Calculated properties

Formula & Symmetry & System & Method & Result \\
\hline
tetragonal Pb₃ZnS₄ & No. 123 & constrained to the Pb₃CdS₄ lattice & optB88-vdW & calculated minimum direct band gap 0.462 eV \\
orthorhombic ordered GaSb₀.₅P₀.₅ & No. 26 & constrained to the Ga₂AsP lattice & PET-OMAD-S+D3(BJ) (machine-learned potential) & bulk elastic modulus 113 GPa \\